{"formula": "La₂Rh₄ZnIn₅", "sg": "No. 65", "xc": "PET-OMat-S (machine-learned potential)", "formation enthalpy [eV atom⁻¹]": -0.47}
{"formula": "CaMgScWO₆", "sg": "No. 8", "xc": "HSE06", "formation enthalpy [eV atom⁻¹]": -2.74}
{"formula": "CuZrP₂", "sg": "No. 129", "xc": "PBEsol", "e-ph resistivity at 300 K (I ∥ ab) [micro-ohm cm]": 19.08, "ρph(300 K) along c [micro-ohm cm]": 67.23, "electron-phonon coupling constant λ": 0.507, "mean free path le of conduction electrons at 300 K [nm]": 5.857}
{"formula": "ordered Hf₀.₇₅Ti₀.₂₅P", "sg": "No. 156", "case": "at 2.5 GPa", "xc": "MACE-MPA-0 (machine-learned potential)", "minimum optical phonon frequency ω_min at the Γ point (imaginary modes negative) [cm⁻¹]": 78.67}